| Formula | Symmetry | Method | Electron effective mass me* at 18° from the (001) normal [m₀] | me*[010] [m₀] | Effective electron mass at 18° to the a direction [m₀] |
|---|---|---|---|---|---|
| C2H4N4O3S | P21/c, #14 | r2SCAN+rVV10 | 1.3 | 1.5 | 2.4 |